Relaxed structures from a DFT study of Si3H8 adsorbed on Si-terminated tetragonal MoSi2(112) precovered with 14.5 F per nm²

They can include metastable forms and reference structures, such as a clean host or a free molecule. Learned potentials proposed many of the starting structures, and made any amorphous part.

A slab (F18H8Mo24Si63), relaxed in rev-vdW-DF2 with the first 48 atoms held:
113
Lattice="12.8556 0 0 -3.222 9.6417 0 0 0 27.5" pbc="T T F"
Si 3.178 3.18 6
Si 9.606 3.18 6
Si -0.039 6.394 6
Si 6.389 6.394 6
Si 3.172 9.608 6
Si 9.6 9.608 6
Si 5.609 2.397 6.673
Si 12.036 2.397 6.673
Si 2.392 5.611 6.673
Si 8.82 5.611 6.673
Si -0.825 8.825 6.673
Si 5.603 8.825 6.673
Mo 1.581 1.583 7.321
Mo 8.009 1.583 7.321
Mo 4.793 4.797 7.321
Mo 11.22 4.797 7.321
Mo 1.576 8.011 7.321
Mo 8.004 8.011 7.321
Si 3.982 0.769 7.968
Si 10.41 0.769 7.968
Si 0.765 3.983 7.968
Si 7.193 3.983 7.968
Si 3.977 7.197 7.968
Si 10.404 7.197 7.968
Si 3.196 3.199 8.641
Si 9.624 3.199 8.641
Si -0.02 6.413 8.641
Si 6.407 6.413 8.641
Si 3.191 9.627 8.641
Si 9.619 9.627 8.641
Mo 5.597 2.385 9.289
Mo 12.024 2.385 9.289
Mo 2.38 5.599 9.289
Mo 8.808 5.599 9.289
Mo -0.836 8.813 9.289
Mo 5.591 8.813 9.289
Si 1.57 1.571 9.937
Si 7.997 1.571 9.937
Si 4.781 4.785 9.937
Si 11.209 4.785 9.937
Si 1.564 7.999 9.937
Si 7.992 7.999 9.937
Si 4 0.787 10.609
Si 10.428 0.787 10.609
Si 0.784 4.001 10.609
Si 7.212 4.001 10.609
Si 3.995 7.215 10.609
Si 10.423 7.215 10.609
Mo 9.592 3.181 11.239
Mo 6.377 6.389 11.222
Mo 3.175 9.598 11.236
Mo 3.195 3.184 11.263
Mo -0.019 6.404 11.28
Mo 9.612 9.623 11.298
Si 5.614 2.302 11.917
Si 2.356 5.594 11.884
Si 11.978 2.39 12.021
Si 8.73 5.568 12.033
Si -0.845 8.821 11.997
Si 5.548 8.755 12.044
Si 8.02 1.575 12.443
Si 4.808 4.782 12.368
Si 1.637 1.615 12.529
Si 11.184 4.776 12.461
Si 1.611 8.014 12.489
Si 7.968 8.013 12.482
Mo 0.831 4.013 13.143
Mo 4.056 0.776 13.187
Mo 10.409 0.856 13.232
Mo -2.416 7.231 13.178
Mo 7.13 3.984 13.276
Mo 3.973 7.133 13.258
Si -0.236 6.112 13.797
Si 9.367 9.417 13.84
Si 3.144 3.121 13.873
Si 8.793 2.595 14.447
Si 2.593 9.032 14.436
Si 5.464 2.512 14.543
Si 2.563 5.443 14.516
Si 5.376 5.432 14.573
F 0.078 3.011 15.026
F 9.626 6.089 14.973
F 6.449 9.276 15.046
Si 11.425 2.278 15.069
Si 8.093 5.414 15.102
Si -1.216 8.235 15.111
Si 5.055 8.368 15.082
F -0.244 9.572 15.126
F 7.305 0.229 15.235
F 0.518 0.466 15.154
F 10.653 3.737 15.299
F 7.376 6.88 15.357
F 0.142 7.093 15.381
F 2.083 8.673 15.93
F 8.657 2.205 16.006
F 5.508 2.287 16.139
F 2.305 5.507 16.107
H 2.45 2.538 16.191
F 5.223 5.222 16.165
F 11.435 1.669 16.541
F 8.185 4.856 16.592
F 5.039 7.971 16.619
F -1.772 8.114 16.593
H -0.125 4.611 17.334
Si 2.54 2.811 17.689
H 3.717 3.711 17.862
H 0.732 9.607 18.165
Si 0.587 3.901 18.439
Si 2.906 0.794 18.832
H 1.634 0.02 18.916
H -0.35 2.916 19.052
H 0.982 4.904 19.471
H 3.354 1.138 20.214

A slab (F18H8Mo24Si63), relaxed in rev-vdW-DF2 with the first 48 atoms held:
113
Lattice="12.8556 0 0 -3.222 9.6417 0 0 0 27.5" pbc="T T F"
Si 3.178 3.18 6
Si 9.606 3.18 6
Si -0.039 6.394 6
Si 6.389 6.394 6
Si 3.172 9.608 6
Si 9.6 9.608 6
Si 5.609 2.397 6.673
Si 12.036 2.397 6.673
Si 2.392 5.611 6.673
Si 8.82 5.611 6.673
Si -0.825 8.825 6.673
Si 5.603 8.825 6.673
Mo 1.581 1.583 7.321
Mo 8.009 1.583 7.321
Mo 4.793 4.797 7.321
Mo 11.22 4.797 7.321
Mo 1.576 8.011 7.321
Mo 8.004 8.011 7.321
Si 3.982 0.769 7.968
Si 10.41 0.769 7.968
Si 0.765 3.983 7.968
Si 7.193 3.983 7.968
Si 3.977 7.197 7.968
Si 10.404 7.197 7.968
Si 3.196 3.199 8.641
Si 9.624 3.199 8.641
Si -0.02 6.413 8.641
Si 6.407 6.413 8.641
Si 3.191 9.627 8.641
Si 9.619 9.627 8.641
Mo 5.597 2.385 9.289
Mo 12.024 2.385 9.289
Mo 2.38 5.599 9.289
Mo 8.808 5.599 9.289
Mo -0.836 8.813 9.289
Mo 5.591 8.813 9.289
Si 1.57 1.571 9.937
Si 7.997 1.571 9.937
Si 4.781 4.785 9.937
Si 11.209 4.785 9.937
Si 1.564 7.999 9.937
Si 7.992 7.999 9.937
Si 4 0.787 10.609
Si 10.428 0.787 10.609
Si 0.784 4.001 10.609
Si 7.212 4.001 10.609
Si 3.995 7.215 10.609
Si 10.423 7.215 10.609
Mo 3.192 3.185 11.245
Mo 9.596 3.177 11.233
Mo -0.031 6.413 11.23
Mo 6.383 6.38 11.224
Mo 3.184 9.607 11.22
Mo 9.592 9.61 11.242
Si 5.6 2.33 11.891
Si 2.328 5.625 11.899
Si 5.588 8.75 11.895
Si 11.977 2.371 12.044
Si -0.887 8.813 12.043
Si 8.77 5.54 12.056
Si 8.002 1.575 12.427
Si 8.03 7.992 12.44
Si 1.625 1.637 12.524
Si 4.789 4.768 12.489
Si -1.598 4.859 12.494
Si 1.61 8.055 12.49
Mo 4.062 0.804 13.157
Mo 10.363 0.765 13.245
Mo 0.81 4.056 13.156
Mo 4.027 7.192 13.182
Mo 7.167 3.939 13.251
Mo 10.418 7.26 13.253
Si 3.128 3.135 13.843
Si -0.369 6.017 14.346
Si 2.797 9.197 14.252
Si 8.832 9.033 14.431
Si 8.757 2.432 14.52
Si 5.491 2.532 14.515
Si 2.549 5.54 14.5
Si 5.49 8.878 14.46
Si 5.595 5.774 14.562
F 0.706 7.174 14.935
F -0.079 2.961 14.987
F 9.532 6.086 15.033
F -0.034 9.616 15.045
Si 11.35 2.098 15.083
Si 8.134 5.195 15.108
Si -1.429 8.687 15.055
F 0.852 0.473 15.218
F 7.132 6.624 15.346
F 10.355 3.465 15.358
F -0.834 5.455 15.79
F 2.615 9.105 15.856
F 8.336 1.936 15.996
F 5.168 5.293 16.043
F 8.606 8.573 15.96
F 5.46 2.368 16.113
F 2.434 5.519 16.102
F 5.549 8.73 16.059
H 2.453 2.686 16.248
F 11.456 1.581 16.583
F 8.19 4.731 16.626
F -1.413 8.18 16.559
Si 2.625 2.886 17.755
H 3.854 3.718 17.918
H 0.742 9.62 18.074
H -0.501 3.436 18.228
H 0.82 5.481 18.378
Si 0.788 4.024 18.689
Si 2.967 0.813 18.806
H 1.677 0.073 18.925
H 3.48 1.11 20.177
H 0.893 3.838 20.168

A slab (F18H8Mo24Si63), relaxed in rev-vdW-DF2 with the first 48 atoms held:
113
Lattice="12.8556 0 0 -3.222 9.6417 0 0 0 27.5" pbc="T T F"
Si 3.178 3.18 6
Si 9.606 3.18 6
Si -0.039 6.394 6
Si 6.389 6.394 6
Si 3.172 9.608 6
Si 9.6 9.608 6
Si 5.609 2.397 6.673
Si 12.036 2.397 6.673
Si 2.392 5.611 6.673
Si 8.82 5.611 6.673
Si -0.825 8.825 6.673
Si 5.603 8.825 6.673
Mo 1.581 1.583 7.321
Mo 8.009 1.583 7.321
Mo 4.793 4.797 7.321
Mo 11.22 4.797 7.321
Mo 1.576 8.011 7.321
Mo 8.004 8.011 7.321
Si 3.982 0.769 7.968
Si 10.41 0.769 7.968
Si 0.765 3.983 7.968
Si 7.193 3.983 7.968
Si 3.977 7.197 7.968
Si 10.404 7.197 7.968
Si 3.196 3.199 8.641
Si 9.624 3.199 8.641
Si -0.02 6.413 8.641
Si 6.407 6.413 8.641
Si 3.191 9.627 8.641
Si 9.619 9.627 8.641
Mo 5.597 2.385 9.289
Mo 12.024 2.385 9.289
Mo 2.38 5.599 9.289
Mo 8.808 5.599 9.289
Mo -0.836 8.813 9.289
Mo 5.591 8.813 9.289
Si 1.57 1.571 9.937
Si 7.997 1.571 9.937
Si 4.781 4.785 9.937
Si 11.209 4.785 9.937
Si 1.564 7.999 9.937
Si 7.992 7.999 9.937
Si 4 0.787 10.609
Si 10.428 0.787 10.609
Si 0.784 4.001 10.609
Si 7.212 4.001 10.609
Si 3.995 7.215 10.609
Si 10.423 7.215 10.609
Mo 3.186 3.197 11.245
Mo 9.607 3.178 11.224
Mo -0.039 6.393 11.225
Mo 6.391 6.385 11.219
Mo 9.598 9.615 11.221
Mo 3.187 9.617 11.281
Si 5.614 2.366 11.884
Si 2.318 5.616 11.911
Si 8.777 5.571 11.951
Si 5.611 8.73 12.028
Si -0.893 8.814 12.031
Si 11.98 2.337 12.065
Si 1.612 1.639 12.514
Si 8.062 1.589 12.477
Si 4.783 4.797 12.496
Si 11.224 4.813 12.463
Si 1.529 7.994 12.47
Si 8.056 8.066 12.482
Mo 4.029 0.838 13.13
Mo 0.796 4.05 13.166
Mo 7.193 3.999 13.174
Mo 3.978 7.163 13.22
Mo 10.422 7.199 13.234
Mo 10.404 0.776 13.263
Si 2.865 9.371 13.829
Si 3.132 3.145 13.85
Si -0.55 5.814 14.38
Si 5.468 2.688 14.475
Si 8.839 2.694 14.478
Si 2.579 5.49 14.516
Si 5.862 5.736 14.509
Si 9.153 9.089 14.457
Si 8.707 5.768 14.577
F 0.628 0.622 14.947
F 3.047 0.049 14.981
F -0.008 3.028 15.031
Si -1.071 8.269 15.043
Si 11.442 2.123 15.065
F 7.163 6.823 15.066
F 6.157 9.316 15.076
F 10.442 3.553 15.196
F 0.436 7.392 15.175
Si 4.82 8.335 15.193
F 6.957 0.099 15.457
F -0.809 5.394 15.922
F 8.631 8.674 15.927
F 8.504 2.193 15.975
F 5.402 5.289 15.996
F 5.521 2.417 16.062
H 2.572 2.459 16.107
F 8.944 5.444 16.133
F 2.376 5.508 16.115
F 11.427 1.712 16.599
F -1.464 8.3 16.584
F 4.881 7.897 16.715
H 1.413 9.527 17.227
Si 2.855 2.563 17.607
H 3.74 3.755 17.76
H 0.011 3.957 18.169
Si 4.002 0.639 18.352
Si 0.859 2.903 18.797
H 0.102 1.625 18.907
H -0.155 9.367 19.068
H 5.077 1.077 19.29
H 1.265 3.346 20.165

A slab (F18H8Mo24Si63), relaxed in rev-vdW-DF2 with the first 48 atoms held:
113
Lattice="12.8556 0 0 -3.222 9.6417 0 0 0 27.5" pbc="T T F"
Si 3.178 3.18 6
Si 9.606 3.18 6
Si -0.039 6.394 6
Si 6.389 6.394 6
Si 3.172 9.608 6
Si 9.6 9.608 6
Si 5.609 2.397 6.673
Si 12.036 2.397 6.673
Si 2.392 5.611 6.673
Si 8.82 5.611 6.673
Si -0.825 8.825 6.673
Si 5.603 8.825 6.673
Mo 1.581 1.583 7.321
Mo 8.009 1.583 7.321
Mo 4.793 4.797 7.321
Mo 11.22 4.797 7.321
Mo 1.576 8.011 7.321
Mo 8.004 8.011 7.321
Si 3.982 0.769 7.968
Si 10.41 0.769 7.968
Si 0.765 3.983 7.968
Si 7.193 3.983 7.968
Si 3.977 7.197 7.968
Si 10.404 7.197 7.968
Si 3.196 3.199 8.641
Si 9.624 3.199 8.641
Si -0.02 6.413 8.641
Si 6.407 6.413 8.641
Si 3.191 9.627 8.641
Si 9.619 9.627 8.641
Mo 5.597 2.385 9.289
Mo 12.024 2.385 9.289
Mo 2.38 5.599 9.289
Mo 8.808 5.599 9.289
Mo -0.836 8.813 9.289
Mo 5.591 8.813 9.289
Si 1.57 1.571 9.937
Si 7.997 1.571 9.937
Si 4.781 4.785 9.937
Si 11.209 4.785 9.937
Si 1.564 7.999 9.937
Si 7.992 7.999 9.937
Si 4 0.787 10.609
Si 10.428 0.787 10.609
Si 0.784 4.001 10.609
Si 7.212 4.001 10.609
Si 3.995 7.215 10.609
Si 10.423 7.215 10.609
Mo 3.192 3.185 11.244
Mo 9.596 3.177 11.233
Mo -0.031 6.413 11.229
Mo 6.383 6.38 11.225
Mo 3.184 9.607 11.22
Mo 9.592 9.61 11.242
Si 5.601 2.33 11.891
Si 2.327 5.626 11.9
Si 5.588 8.75 11.896
Si 11.976 2.371 12.044
Si -0.886 8.812 12.043
Si 8.769 5.54 12.056
Si 8.003 1.575 12.428
Si 8.031 7.994 12.443
Si 1.625 1.636 12.523
Si 4.788 4.768 12.487
Si -1.597 4.859 12.494
Si 1.61 8.055 12.491
Mo 4.062 0.804 13.156
Mo 10.363 0.765 13.247
Mo 0.809 4.055 13.154
Mo 4.026 7.191 13.182
Mo 7.167 3.939 13.251
Mo 10.418 7.259 13.253
Si 3.128 3.135 13.836
Si -0.372 6.012 14.35
Si 2.797 9.2 14.253
Si 8.837 9.036 14.434
Si 8.757 2.433 14.52
Si 5.489 2.534 14.517
Si 2.543 5.541 14.502
Si 5.492 8.876 14.462
Si 5.596 5.773 14.557
F 0.708 7.171 14.932
F -0.078 2.96 14.978
F 9.529 6.089 15.034
Si -1.422 8.682 15.049
F -0.032 9.617 15.044
Si 11.35 2.102 15.088
Si 8.133 5.194 15.11
F 0.85 0.467 15.213
F 10.352 3.471 15.35
F 7.127 6.622 15.352
F -0.836 5.454 15.794
F 2.611 9.107 15.857
F 8.336 1.938 15.997
F 5.165 5.278 16.035
F 8.606 8.576 15.963
F 5.441 2.383 16.116
F 2.427 5.51 16.104
F 5.547 8.729 16.061
H 2.631 2.612 16.32
F 11.463 1.609 16.596
F 8.188 4.729 16.628
F -1.397 8.171 16.552
H 0.94 3.656 17.681
Si 2.213 2.874 17.763
H 0.586 0.163 18.407
H 3.928 5.506 18.533
H 5.189 3.427 18.77
H -0.237 9.607 18.837
Si 1.798 0.867 18.912
Si 3.857 4.075 18.94
H 1.574 1.253 20.338
H 3.467 4 20.381

A slab (F18H8Mo24Si63), relaxed in rev-vdW-DF2 with the first 48 atoms held:
113
Lattice="12.8556 0 0 -3.222 9.6417 0 0 0 27.5" pbc="T T F"
Si 3.178 3.18 6
Si 9.606 3.18 6
Si -0.039 6.394 6
Si 6.389 6.394 6
Si 3.172 9.608 6
Si 9.6 9.608 6
Si 5.609 2.397 6.673
Si 12.036 2.397 6.673
Si 2.392 5.611 6.673
Si 8.82 5.611 6.673
Si -0.825 8.825 6.673
Si 5.603 8.825 6.673
Mo 1.581 1.583 7.321
Mo 8.009 1.583 7.321
Mo 4.793 4.797 7.321
Mo 11.22 4.797 7.321
Mo 1.576 8.011 7.321
Mo 8.004 8.011 7.321
Si 3.982 0.769 7.968
Si 10.41 0.769 7.968
Si 0.765 3.983 7.968
Si 7.193 3.983 7.968
Si 3.977 7.197 7.968
Si 10.404 7.197 7.968
Si 3.196 3.199 8.641
Si 9.624 3.199 8.641
Si -0.02 6.413 8.641
Si 6.407 6.413 8.641
Si 3.191 9.627 8.641
Si 9.619 9.627 8.641
Mo 5.597 2.385 9.289
Mo 12.024 2.385 9.289
Mo 2.38 5.599 9.289
Mo 8.808 5.599 9.289
Mo -0.836 8.813 9.289
Mo 5.591 8.813 9.289
Si 1.57 1.571 9.937
Si 7.997 1.571 9.937
Si 4.781 4.785 9.937
Si 11.209 4.785 9.937
Si 1.564 7.999 9.937
Si 7.992 7.999 9.937
Si 4 0.787 10.609
Si 10.428 0.787 10.609
Si 0.784 4.001 10.609
Si 7.212 4.001 10.609
Si 3.995 7.215 10.609
Si 10.423 7.215 10.609
Mo 3.197 3.188 11.245
Mo 9.596 3.187 11.237
Mo -0.028 6.388 11.211
Mo 6.381 6.387 11.222
Mo 3.169 9.598 11.234
Mo 9.607 9.629 11.273
Si 5.608 2.3 11.929
Si 2.371 5.582 11.867
Si 11.973 2.408 12.026
Si -0.861 8.827 11.995
Si 5.544 8.763 12.048
Si 8.76 5.573 12.057
Si 4.787 4.784 12.396
Si 1.653 1.637 12.525
Si 8.028 1.591 12.455
Si -1.599 4.832 12.501
Si 1.551 7.981 12.546
Si 7.986 8.015 12.475
Mo 0.82 4.011 13.129
Mo 4.036 0.762 13.187
Mo 10.419 0.844 13.224
Mo 3.978 7.145 13.241
Mo -2.394 7.245 13.201
Mo 7.144 3.992 13.266
Si -0.059 6.34 13.731
Si 9.415 9.438 13.818
Si 3.094 3.176 13.879
Si 5.406 2.557 14.512
Si 8.818 2.62 14.47
Si 2.244 5.818 14.504
Si 2.567 9.036 14.468
Si 5.378 5.464 14.556
F 0.637 0.79 14.854
Si 11.449 2.254 15.042
F -0.003 3.179 15.027
F 9.642 6.06 14.986
F 6.428 9.285 15.035
Si 8.088 5.421 15.098
Si 5.045 8.363 15.074
F -0.299 9.458 15.164
F 7.256 0.212 15.263
F 10.518 3.661 15.261
F 7.395 6.897 15.353
Si -1.296 8.141 15.376
F 2.034 8.603 15.933
F 8.623 2.162 16.003
F 5.497 2.327 16.106
H 2.664 2.88 16.145
F 5.127 5.196 16.127
F 2.183 5.657 16.105
F -0.365 7.14 16.247
F 11.501 1.672 16.521
F -2.348 8.522 16.524
F 8.152 4.852 16.587
F 5.04 7.959 16.61
H 1.598 1.219 17.506
H -0.301 4.488 17.476
Si 2.279 2.546 17.591
Si 0.771 4.133 18.451
H 4.99 1.163 18.618
H 5.046 3.609 18.766
Si 4.203 2.391 18.929
H 1.493 5.368 18.869
H 0.143 3.505 19.652
H 3.723 2.316 20.342

A slab (F18Mo24Si60), relaxed in rev-vdW-DF2 with the first 48 atoms held:
102
Lattice="12.8556 0 0 -3.222 9.6417 0 0 0 27.5" pbc="T T F"
Si 3.178 3.18 6
Si 9.606 3.18 6
Si -0.039 6.394 6
Si 6.389 6.394 6
Si 3.172 9.608 6
Si 9.6 9.608 6
Si 5.609 2.397 6.673
Si 12.036 2.397 6.673
Si 2.392 5.611 6.673
Si 8.82 5.611 6.673
Si -0.825 8.825 6.673
Si 5.603 8.825 6.673
Mo 1.581 1.583 7.321
Mo 8.009 1.583 7.321
Mo 4.793 4.797 7.321
Mo 11.22 4.797 7.321
Mo 1.576 8.011 7.321
Mo 8.004 8.011 7.321
Si 3.982 0.769 7.968
Si 10.41 0.769 7.968
Si 0.765 3.983 7.968
Si 7.193 3.983 7.968
Si 3.977 7.197 7.968
Si 10.404 7.197 7.968
Si 3.196 3.199 8.641
Si 9.624 3.199 8.641
Si -0.02 6.413 8.641
Si 6.407 6.413 8.641
Si 3.191 9.627 8.641
Si 9.619 9.627 8.641
Mo 5.597 2.385 9.289
Mo 12.024 2.385 9.289
Mo 2.38 5.599 9.289
Mo 8.808 5.599 9.289
Mo -0.836 8.813 9.289
Mo 5.591 8.813 9.289
Si 1.57 1.571 9.937
Si 7.997 1.571 9.937
Si 4.781 4.785 9.937
Si 11.209 4.785 9.937
Si 1.564 7.999 9.937
Si 7.992 7.999 9.937
Si 4 0.787 10.609
Si 10.428 0.787 10.609
Si 0.784 4.001 10.609
Si 7.212 4.001 10.609
Si 3.995 7.215 10.609
Si 10.423 7.215 10.609
Mo 3.198 3.191 11.243
Mo 9.596 3.187 11.237
Mo -0.029 6.388 11.211
Mo 6.381 6.387 11.223
Mo 3.169 9.598 11.233
Mo 9.607 9.629 11.272
Si 5.613 2.299 11.932
Si 2.368 5.586 11.87
Si 11.972 2.409 12.027
Si -0.861 8.826 11.995
Si 8.759 5.572 12.061
Si 5.543 8.763 12.051
Si 4.787 4.783 12.401
Si 1.649 1.635 12.521
Si 8.03 1.593 12.459
Si -1.6 4.835 12.501
Si 1.549 7.981 12.546
Si 7.987 8.016 12.475
Mo 0.817 4.009 13.127
Mo 4.039 0.761 13.182
Mo 10.421 0.842 13.223
Mo 3.975 7.145 13.242
Mo -2.394 7.249 13.203
Mo 7.143 3.99 13.271
Si -0.06 6.343 13.733
Si 3.11 3.188 13.817
Si 9.417 9.441 13.821
Si 5.398 2.554 14.535
Si 8.829 2.627 14.474
Si 2.237 5.82 14.521
Si 2.56 9.032 14.47
Si 5.394 5.482 14.551
F 0.638 0.807 14.848
Si 11.461 2.248 15.044
F -0.012 3.199 15.044
F 9.645 6.06 14.986
F 6.422 9.288 15.033
Si 8.092 5.421 15.101
Si 5.038 8.367 15.077
F 10.498 3.649 15.248
F -0.297 9.462 15.165
F 7.245 0.213 15.264
F 7.397 6.897 15.348
Si -1.301 8.154 15.383
F 2.028 8.585 15.929
F 8.617 2.156 16
F 5.422 2.335 16.129
F 5.14 5.21 16.118
F 2.159 5.601 16.109
F -0.386 7.13 16.244
F 11.495 1.67 16.522
F -2.336 8.564 16.534
F 8.159 4.854 16.589
F 5.039 7.963 16.611
